Simulation summary

Cl diffusion along the Σ9 (221)[1-10] STGB in bcc Mo
functional: RPBE
remark: the same calculation in r2SCAN missed its lab check
activation energy including any defect formation (along [1-10]): 1.83 eV
activation energy including any defect formation (along [11-4]): 2.09 eV
activation energy in the easiest direction minus the bulk's: -1.17 eV
activation energy in the easiest direction minus the bulk's, plus the segregation energy: -3.28 eV

silicon vacancy (V_Si) in the vicinity of the Si(001)-Si4O5N2 interface, 0.6 Å into the Si from interface 2, at a site bonded to 2 O + 2 Si
functional: HSE06
remark: one site in one model; a metastable level; a nearby site is lower; a lower state of another sort isn't counted; the defect moves or rebonds away from this site; includes a wider rearrangement of the stack; its rebonding leaves an atom further out short of a bond; this method missed its lab check
transition level above valence band of amorphous Si4O5N2 (-1/-2): 3.20 eV
transition level below conduction band of amorphous Si4O5N2 (-1/-2): 2.80 eV

aqueous oxidation of the Si-H bond of Si(OSiH3)(SiH3)2-H (a cluster model of silicon's native oxide) by H2O2 with F⁻, 3 further explicit waters, etchant at 1 mol/L, its parts already together, multistep oxidation
functional: ωB97M-V/SMD//B3LYP-D4
remark: this method missed its lab check; the change with temperature is unreliable
Gibbs energy barrier at 80 °C (largest rise from the reactants or any minimum reached first): 108.9 kJ/mol
log10 of the Eyring rate per bond in s⁻¹ (80 °C, 1 mol/L of preassociated etchant): -3.2

non-crystalline MgSiO3, one H2O molecule, at one cell's lowest site, centred 2.52 Å from the nearest atom of the undisturbed glass, closest contact H to O 1.73 Å
functional: r2SCAN+rVV10
remark: not checked against measurements; a learned potential made the glass; for the intact gas, which may also react with the glass
solution energy (from the free gas, negative if bound): -1.45 eV
zero-point correction to the solution energy: 0.13 eV

hydroxylated α-Al2O3(0001) (15.3 bridging OH nm⁻²), reaction O-H* + Al(OMe)3 → O-Al(OMe)2* + MeOH (first ligand exchange), 1.37 nm² cell
functional: r2SCAN+rVV10
remark: this method missed its lab check on barriers
activation barrier (from the adsorbed state): 0.34 eV
transition-state energy (relative to the separated reactants): -2.39 eV
reverse barrier (from the adsorbed products): 0.28 eV

cubic MgO (space group Fm-3m, #225), complex formed by a B substitutional on Mg and a Ti substitutional on Mg, charge 0, spin 3/2, about C1 symmetry, nucleus: Ti with 6 O at 2.08 to 2.26 Å, part of the defect and with the most spin
functional: HSE06
remark: transition-metal guests' couplings missed their lab check; a state with opposed spins is lower; the ground state is unsure; the orbital term is left out, and may be large
axial ⁴⁷Ti hyperfine coupling b (A∥ = a + 2b): -5.03 MHz

4H-CSi, complex formed by an As substitutional on Si and a Sc substitutional on Si, 4H polytype, charge +1, spin 1/2, on the hexagonal site of Si and the quasi-cubic site of Si, about Cs symmetry, nucleus: Si with 4 C at 1.86 to 1.90 Å, 1.88 Å from the atom with the most spin
functional: DD-PBE0 on HSE06 geometries
remark: the isotropic part lacks core polarization
isotropic ²⁹Si hyperfine coupling a: 24.7 MHz
axial ²⁹Si hyperfine coupling b (A∥ = a + 2b): 0.39 MHz

hydroxylated bixbyite In2O3(111), with 3.4 bridging OH per nm², In atom (in C2H6In; bonded to 2 C, and to 2 O of the surface) of the adsorbed product of the step O-H* + InMe3 → O-InMe2* + CH4, coverage 0.56 per nm²
functional: HSE06 ΔSCF on r2SCAN+rVV10 geometries
remark: its lab check passed, but had no case like this; the product may have lower forms
core-level In 3d5/2 binding-energy shift (relative to the substrate's own line): 0.51 eV

adsorbate-free Ta(110) surface, ordered monolayer of the alkyne C6H10 (R-C≡CH → RCC* + ½ H2, R = butyl), 3.72 molecules per nm², 2 per cell
functional: rev-vdW-DF2
number of gauche bonds in the tails: 0 per cell
mean number of bonds to the surface: 6 per molecule
mean bond length from the molecule's C to the surface's Ta: 2.23 Å

monoclinic HfO2 (space group P21/c), Si on Hf's site next to Ti on Hf's site, charge -1, C1 symmetry
functional: HSE06 at r2SCAN's lattice
mean distance from Si to 3 O neighbours (for the defect's Si): 1.646 Å

adsorbate-free Ir(111) surface, ordered monolayer of the phosphonic acid C11H26NO3P (R-PO(OH)2 → RPO3H* + ½ H2, R = 11-aminoundecyl), 3.93 molecules per nm², 1 per cell
functional: rev-vdW-DF2
remark: this kind of calculation missed its lab check; such changes were mostly too negative
change in work function on coating: -3.07 eV

HfZrO4 (space group Pc), Mg on Hf's site next to Y on Hf's site, an ordered alloy, in its lowest form at each charge
functional: HSE06
remark: not checked against measurements
relaxation volume (charge -1, Fermi level at the valence band top): 7.3 Å³
relaxation volume (charge -1, Fermi level at the conduction band bottom): 5.6 Å³
slope of the formation energy with tensile biaxial strain in the (001) plane (charge -1, Fermi level at the valence band top): -50 meV/%
slope of the formation energy with tensile strain under uniaxial stress along [100] (charge -1, Fermi level at the valence band top): 68 meV/%

amorphous 1:3:6 indium-gallium-zinc oxide, O atom (bonded to 4 Zn; 3.88 Å from the defect) at an O vacancy (charge +2; the missing O was bonded to 1 In, 1 Ga and 2 Zn; nearest metals Ga at 2.2 Å, Zn at 2.2 Å, Zn at 2.3 Å, In at 2.5 Å and Zn at 2.9 Å)
functional: r²SCAN
remark: not checked against measurements; a learned potential made the glass; without the cell's charged background, about 0.2 eV higher per unit of positive charge; with the core hole its sign may differ
initial-state O 1s binding-energy shift (relative to its element's mean in the defect-free film): 0.21 eV
initial-state O 1s binding-energy shift (relative to the same atom without the defect): -0.32 eV

clean Ge(111)-2×2 with adatoms, reaction Si(SiH3)4(g) → Si(SiH3)3* + SiH3* (dissociative adsorption; Si(SiH3)3 goes to the Ge adatom and SiH3 to the Ge rest atom) at an adatom and the nearest rest atom (bare Ge and bare Ge), 1.66 nm² cell
functional: r2SCAN+rVV10
length of the new Si-Ge bond in the product (shorter of two): 2.38 Å
length of the new Si-Ge bond in the product (longer of two): 2.40 Å

cubic AlSc (space group Pm-3m, #221), free-standing 0.64 nm diameter [110] nanowire, 8 atoms per repeat, as Al4Sc4
functional: r²SCAN
remark: magnetic here, unlike the bulk, perhaps spuriously
mean change in bond length on relaxing from the ideal cut: -1.7 %
largest distance between nuclei across the wire: 5.0 Å

F adatom on freestanding monolayer 2H-WS2 under 4% biaxial tensile strain
functional: HSE06
most stable charge with Fermi level in mid gap: 0.00 e
highest stable charge: 1 e
lowest stable charge: -1 e